B1 AlN / HSE12 (remark: doubtful: it includes the strain energy of another functional's geometry) / energy relative to wurtzite 145.6 meV atom⁻¹
hexagonal GaN (space group P63/mmc) / WC (remark: doubtful: it includes the strain energy of another functional's geometry) / energy relative to wurtzite 576.8 meV atom⁻¹